When a surface Si atom (bonded to 4 O, and to O of the adsorbate; 3.2 Å below the adsorbate-free surface's top heavy atom) beside intact adsorbed AlMe2(OiPr) on amorphous SiO2 surface at a coverage of 4.1 Si-CH3 groups per nm² (coverage 0.69 per nm²) is calculated with PBEsol ΔSCF on r²SCAN+rVV10 geometries (remark: its lab check passed, but had no case like this; one small patch, and a learned potential made the glass), the Si 2p3/2 XPS binding energy referred to the vacuum level of the surface before adsorption and calibrated to a single measured peak is 108.09 eV and the XPS chemical shift of Si 2p3/2 from the substrate component is 0.26 eV. We ran ωB97M-V//ωB97X-D3(BJ) on gaseous Sc(OMe)2 (name: dimethoxoscandium) and found that its Sc 4s AO contribution to the excess-electron MO (optimized anion) is 64 %, its Sc 3d AO contribution to the excess-electron MO (optimized anion) is 18 %, its fraction of the excess-electron orbital not spanned by the occupied free-atom shells at the anion equilibrium geometry is 16 % and its RMS radius of the excess-electron orbital in the relaxed anion is 2.6 Å. We ran rev-vdW-DF2 on atomic F coadsorbed with 11.0 preadsorbed O atoms per nm² on Ir(211) (1.09 nm² cell) (remark: the search may have missed a lower arrangement of the layer) and found that its total net Bader charge summed over the adsorbate atoms is -0.55 e, its change in surface work function after adsorption is 0.23 eV and its maximum harmonic vibrational wavenumber of the adsorbate is 367 cm-1. When BaNi2P2 in I4/mmm (r2SCAN structure) is calculated with LAK + Boltzmann transport with a constant mean free path (remark: the same calculation in r2SCAN missed its lab check; so anisotropic that a polycrystal's value can lie far from the mean), the effective carrier density derived from the magnitude of the averaged Hall coefficient at 295 K is 9.95 ×10²² cm⁻³ and the μH/λ at 295 K (mean free path λ in nm) is 0.589 cm²/Vs. We ran LAK on Cl on O's site in a stack of orthorhombic Hf0.5Zr0.5O2 between W(001) electrodes with 6.0 more O per nm² (1.5 Å from the electrode's outer plane at interface 1, at a site bonded to 1 W + 2 Zr, 7.5×10¹³ per cm²) (remark: one site in one model; the defect moves or rebonds away from this site) and found that its number of electrons donated to the metal gate by the defect, Bader partitioning is 0.45 and its Bader partial charge of Cl is -0.75 e. We ran transition-state theory on r²SCAN+rVV10 on the reaction MoO2Cl2 → MoO2Cl2* (between the inhibitors) at a full inhibitor layer of C6H6 (bound by C6H6 → C6H5* + ½ H2; 2.6 per nm²) on bare Mo(110) (1.54 nm² cell, gas at 10 Pa) (remark: not checked against measurements; from a constrained structure, not a true saddle; the inhibitors move aside, over an unknown barrier; the top may be a constrained point on the way into the layer; with estimated vibrations) and found that its log10 of the attempt frequency for reaction from the adsorbed state in s⁻¹ at 400 °C is 13.6 and its log10 k_fwd (k_fwd in s⁻¹, adsorbed reactant) at 400 °C is 8.2. We ran r²SCAN with HSE06 band edges on the point defect Pd(Si) in 3C-SiC and found that its E_ZPL (hole capture, initial charge 0) is 1.23 eV, its relaxation energy E_rel (hole capture, initial charge 0) is 0.24 eV, its mean phonon energy Eph for capture of a hole by the 0 charge state is 78 meV, its lower bound on the electron–phonon coupling strength (Huang–Rhys S) for hole capture at defect charge 0 is 3.0, its classical NMP hole-capture barrier (initial charge state 0) is 1.04 eV and its emission bandwidth at 300 K for hole capture by a center of charge 0 is 0.34 eV. When CH3CH2CHC* on Pt(111) is calculated with r²SCAN+rVV10//rev-vdW-DF2 (remark: the same calculation in rev-vdW-DF2 missed its lab check), the formation energy with CH4(g) and H2(g) as reference states is 2.59 eV. We ran DFT (r2SCAN) on oxygen trapped by the aluminum vacancy in TiAl in No. 123 (O next to 1 Al and 4 Ti, one Ti atom moved from its own site to a site of Al, including the vacancy's formation, O taken from H2O with release of H2, removed Al referred to the pure element) (remark: not checked against measurements; run without spin, though r2SCAN would give the crystal moments) and found that its solution energy without ZPE correction is 0.43 eV and its dissolution energy including zero-point vibrational energy is 0.20 eV. We ran hybrid DFT (HSE06) on H interstitial defect in the vicinity of the nitrided SiO2/4H-SiC{0001} polar-face interface (1.2 Å into the amorphous SiO2 from interface 2, the C face, (000-1), of 4H-SiC against nitrided SiO2, bonded to 1 N at charge +1, bonded to 1 C at charge -1) (remark: one site in one model; the H stays a proton, with its electrons on the stack's own atoms) and found that its net spin moment, q = 0 is 1 μ_B, its closest-neighbor bond length of the H atom, to O, charge state 0 is 0.964 Å, its q_IAO(H), charge state 0 is 0.40 e and its largest atomic Hirshfeld spin population, on C, charge state 0 is 0.59 μ_B. When the etch step (*Ge)3GeCl + HF(g) → (*Ge)3GeF + HCl(g) (HF replacing Cl) on Ge(111), with one Cl on each top Ge atom (1.25 nm² cell) is calculated with transition-state theory on HSE06-D3(BJ)//r²SCAN+rVV10 (remark: r2SCAN+rVV10 missed its lab check on barriers), the log₁₀ of the barrier-crossing rate (s⁻¹ per free site) from the gas phase at 25 °C and 1 Torr is -16.5, the log₁₀ of the barrier-crossing rate (s⁻¹ per free site) from the gas phase at 250 °C and 1 Torr is -8.3, the log₁₀ of the barrier-crossing rate (s⁻¹ per free site) from the gas phase at 600 °C and 1 Torr is -3.9 and the base-10 logarithm of the first-order rate constant in s⁻¹ for reaction of the adsorbed reactant at 25 °C is -9.8. We ran DFT (r2SCAN) on ScBe5 in P6/mmm (r2SCAN structure) and found that its vF (Fermi-surface average) is 7.03 ×10⁵ m/s. We ran hybrid DFT (HSE06) on wurtzite Al0.75Sc0.25N in which Mg replaces 18.8% of the cations and 6.25% of the N sites are left vacant for charge compensation (stress-free, one quasi-random Al27Sc12Mg9N45 cell) and found that its stiffened longitudinal acoustic velocity along c is 7.43 km/s. We ran transition-state theory on HSE06-D3(BJ)//r²SCAN+rVV10 on bis(ethylcyclopentadienyl)ruthenium adsorbed on a full inhibitor layer of acetic acid (bound by AcOH + OH* → C2H3O2* + H2O; 3.9 per nm²), less one molecule per cell, on a-Ta2O5 slab with 4.7 surface OH per nm² (1.27 nm² cell) (remark: not checked against measurements; one patch of a glass that a learned potential made; the slab has a lower form; with estimated vibrations) and found that its Arrhenius activation energy for molecular desorption (250 °C) is 1.50 eV, its decadic logarithm of the molecular desorption rate constant in s⁻¹ at 150 °C is 0.4, its decadic logarithm of the molecular desorption rate constant in s⁻¹ at 250 °C is 3.8 and its decadic logarithm of the molecular desorption rate constant in s⁻¹ at 350 °C is 6.1. When an In atom (neighbours O at 2.06, 2.15, 2.19, 2.20, 2.21 and 2.37 Å; nearest metal Ga at 3.09 Å; 3.48 Å from the defect) at interstitial H (charge 0; as H on metal; nearest metals Zn at 1.7 Å, Ga at 2.4 Å, Zn at 2.5 Å, Ga at 2.8 Å and In at 3.0 Å) in a-InGaZnO4 model prepared by cooling at 270 K/ps is calculated with DFT (r2SCAN) (remark: a learned potential made the glass; the structure isn't a minimum in HSE06; this form is never the stable one in HSE06), the spin-up minus spin-down s-electron count in the atomic PAW sphere is -0.001 electrons, the p spin population ρp inside the atom's PAW sphere is -0.001 electrons and the d-orbital spin population in the atom's PAW sphere is 0.001 electrons. We ran DFT (PBEsol) on La/Ta co-doped tetragonal Hf0.5Zr0.5O2 (P42/nmc) with 6.25% La and 6.25% Ta on the cation sites (clamped to the polar phase's (001) plane at -2% biaxial strain, in its own lowest orientation, one quasi-random Hf14Zr14La2Ta2O64 cell) (remark: not checked against measurements) and found that its theoretical electronic band gap (counting any defect levels) is 3.79 eV. We ran scalar-relativistic r²SCAN on an isolated pair of neutral V and Pd atoms (lowest electronic state found, classical scattering by the repulsive part of the potential, Pd striking V at rest, by laboratory energy) (remark: not checked against measurements) and found that its elastic stopping cross section at 309 eV is 512 eV Å², its elastic stopping cross section at 927 eV is 983 eV Å², its elastic stopping cross section at 3089 eV is 1850 eV Å² and its elastic stopping cross section at 9267 eV is 2890 eV Å². When a surface Si atom (bonded to 3 Si, and to Zr of the adsorbate; 0.2 Å below the adsorbate-free surface's top heavy atom) beside intact adsorbed ZrCp(NMe2)3 on bare Si(100) p(2×2) surface with tilted dimers (coverage 0.85 per nm²) is calculated with r²SCAN on r²SCAN+rVV10 geometries (remark: partly dissociated, with a bond stretched by over 18%), the ground-state partial charge on Si from Bader analysis is -0.08 e and the Q_Bader of Si (final state, incl. core-hole charge) is -1.33 e. When an O atom (bonded to 1 In and 3 Zn at 1.95 to 2.30 Å) in amorphous In-Ga-Zn oxide (In:Ga:Zn = 5:1:6) (defect-free, quenched sample 4) is calculated with HSE06 on r²SCAN geometries (remark: such values missed their lab check; a learned potential made the glass), the C_Q (e²qQ/h) of ¹⁷O is -1.24 MHz. When a Zn atom (bonded to 4 O; 3.26 Å from the defect) at an O vacancy (charge +2; the missing O was bonded to 1 Ga and 3 Zn; nearest metals Ga at 2.1 Å, Zn at 2.2 Å, Zn at 2.3 Å, Zn at 2.7 Å and Zn at 3.2 Å) in amorphous phase of In-Ga-Zn-O with 2:1:2 cation stoichiometry is calculated with DFT (r2SCAN) (remark: such values missed their lab check; a learned potential made the glass; includes a lasting rearrangement of the glass), the ⁶⁷Zn quadrupolar coupling constant C_Q is 23.6 MHz and the ηQ is 0.51. We ran HSE06-D3//r²SCAN+rVV10 on adsorbed AlCl3 on a bare monoclinic ZrO2 (-111) surface (coverage 0.75 per nm², intact) (remark: not checked against measurements; at best metastable, as a reacted form is lower in r2SCAN+rVV10) and found that its adsorption energy E_ads, with ½ E(Al2Cl6) as the adsorbate reference is -3.02 eV. When an individual W adatom on Cu(100) at +3% (tensile) in-plane biaxial strain is calculated with transition-state theory on PBEsol with r²SCAN+rVV10's prefactor (remark: not checked against measurements; the adatom is metastable, as it's lower once it enters or rearranges the surface; functionals disagree on its spin), the single-path hopping rate in the most favorable direction at 25 °C is 0.0014 s⁻¹, the single-path hopping rate in the most favorable direction at 100 °C is 1.6 s⁻¹, the single-path hopping rate in the most favorable direction at 250 °C is 5000 s⁻¹ and the single-path hopping rate in the most favorable direction at 400 °C is 420000 s⁻¹. When cleavage of chlorine from surface-bound SiCl4, with SiCl3 and Cl both staying adsorbed, on tetragonal WSi2(112) terminated by silicon is calculated with RPBE//rev-vdW-DF2 (remark: the saddle is mainly another motion than the bond's breaking), the saddle-point energy with respect to the gaseous reactant is 0.99 eV. We ran PBE0-D3(BJ)//ωB97X-D3(BJ) on gaseous BCl3(NH3) (name: amminetrichloroboron) (remark: not checked against measurements; the ion is at best metastable; a dipole-bound anion wouldn't show in this basis) and found that its adiabatic electron affinity (AEA) with the anion as a loose complex of fragments is -0.18 eV. When a freestanding (110) thin film (t = 1.21 nm) of NiAl in No. 221 (6 atomic layers, with 8.6 F atoms/nm² adsorbed in an ordered layer on the top face, 300 K, current along [1-10]) is calculated with PBEsol on rescaled r²SCAN geometries (remark: not checked against measurements), the width-normalised Sharvin conductance GSh/W is 14.4 G₀/nm, the ballistic conductance per unit cross-sectional area is 0.918 ×10¹⁵ S/m², the ballistic conductance per unit area relative to bulk is 0.890, the electrical conductivity normalized to the bulk value for the same constant relaxation time is 0.681 and the ballistic conductance relative to the clean film along the same crystal direction is 1.03. We ran r²SCAN+rVV10//rev-vdW-DF2 on the surface reaction CCHOH_ads → CCHO_ads + H_ads on single-crystal Ru(0001) (remark: the same calculation in rev-vdW-DF2 missed its lab check) and found that its activation barrier relative to the adsorbed reactant is 0.81 eV. When the reaction Si-C + H2 → Si-H + H-C of one molecule with one Si-C bond in amorphous Si42C10O64 cell representing H-free SiOC with 9 at.% C (at one 1.98 Å bond picked for a low transition state and for a low product, with the attacked Si bonded to 3 O and 1 C, and the leaving C to 4 Si at angles of 108°, 108° and 120° to the bond, at the transition state) is calculated with r²SCAN+rVV10 (remark: the glass is a bond-switching model; other bonds change too), the imaginary frequency ν‡ with the rest of the glass network frozen is 493 cm-1, the distance of the departing carbon atom from the attacked silicon atom is 2.85 Å, the d(Si–H) between the attacked atom and the attacking atom from the molecule is 1.84 Å, the d(H_attacking–H_transferred) is 0.82 Å and the distance between the leaving C and the transferred H is 1.97 Å. When nitrogen vacancy (V_N) in the vicinity of the Al2O3/GaN(0001) interface (4.1 Å into the GaN from interface 1, the Ga face, (0001), of GaN against Al2O3, total charge +1, reaction: the N vacancy + H2 → 2 H on its cations) is calculated with hybrid DFT (HSE06) (remark: one path at one site in one model; the H2 is bound to the site; not checked against measurements), the forward reaction barrier is 0.10 eV, the activation energy for the reverse reaction, Ea,r is 1.94 eV and the total-energy change from initial to final state is -1.84 eV. When Si3N4 in P63/m (β-Si3N4-type structure, in shear on (01-10) along [0001], other stresses relaxed) is calculated with DFT (r2SCAN), the strain energy at 1.4% shear strain is 0.7 meV atom⁻¹, the strain energy at 3.5% shear strain is 4.4 meV atom⁻¹, the strain energy at 7% shear strain is 17.4 meV atom⁻¹, the strain energy at 10.5% shear strain is 38.8 meV atom⁻¹, the strain energy at 14% shear strain is 68.2 meV atom⁻¹ and the strain energy at 17.5% shear strain is 105.3 meV atom⁻¹. We ran hybrid DFT (HSE06) on the point defect Hf(Mg) in B1 MgO (in its lowest form at each charge) (remark: not checked against measurements) and found that its (+/2+) charge transition level above the VBM is 5.56 eV, its pressure coefficient of the (+2/+1) transition level relative to the valence band maximum is -8 meV/GPa and its pressure dependence of the (+2/+1) level depth below EC, d(EC − ET)/dP is 72 meV/GPa. We ran rev-vdW-DF2 on a 4-layer stack of InSe in AbbA BccB CaaC BccB stacking (sites lettered from the bottom, anions in capitals) (remark: not checked against measurements) and found that its valence band edge referenced to the upper vacuum level is -5.627 eV and its E_CBM − E_vac (top side) is -5.037 eV. We ran r²SCAN-D4/SMD//B3LYP-D4 on the breaking of the Si–O bond by aqueous HF plus H3O⁺ in a Si(NH2)3-OSiH3 cluster representing silicon oxynitride (3 further explicit waters, etchant at 1 mol/L, its parts already together, associative path) (remark: this method missed its lab check; probably overstates the barrier, as another protonated group would leave first) and found that its Gibbs energy of activation at 25 °C taken as the largest increase from the reactants or any preceding minimum on or off the reaction path is 99.0 kJ mol⁻¹ and its per-bond log10 TST rate (rate in s⁻¹) for 1 M preassociated etchant at T = 25 °C is -4.5.